{"formula": "monoclinic HfO2", "sg": "P21/c", "case": "Li on Hf's site, net spin 1 μB at charge 0 and 0 μB at charge -1", "xc": "HISS", "remark": "this method missed its lab check", "transition level above valence band (0/-1) [eV]": 1.98, "transition level below conduction band (0/-1) [eV]": 4.59}
{"formula": "rhombohedral molybdenum disulfide", "case": "F_i defect", "xc": "DD-RSH-CAM", "remark": "a lower state may be missing; this method missed its lab check", "transition level above valence band (+1/-1) [eV]": 0.42, "transition level below conduction band (+1/-1) [eV]": 0.96}
{"formula": "sapphire (alumina)", "case": "P_O defect, total spin moment of 1 μB in the 0 charge state and 0 μB in the -1 charge state", "xc": "HSE", "transition level above valence band (0/-1) [eV]": 4.38, "transition level below conduction band (0/-1) [eV]": 3.73}
{"formula": "bixbyite In2O3", "sg": "Ia-3", "case": "interstitial Co", "xc": "r2SCAN with HSE06 band edges", "remark": "a lower state may be missing; less sure for a partly filled d or f shell; an unsure finite-size correction; the host's gap may be too narrow", "transition level above valence band (+3/+2) [eV]": 1.04, "transition level below conduction band (+3/+2) [eV]": 1.56}